Computed values

formula	system	functional	remark	⟨d⟩ of the stretching bonds [Å]	Cartesian interatomic force constant along the bond [eV/Å²]	contribution of the assigned motion to the band [%]
dried amorphous SiO2 surface exposing strained silicon atoms and bearing 1.4 free OH groups per square nanometer	band of the Si-O stretch of OH bonded to Si (mixed with the motion of the slab's own bonds; 2 modes per cell), computational cell 1.5 nm² in area	r²SCAN+rVV10	one small patch, and a learned potential made the glass	1.619	28.5	64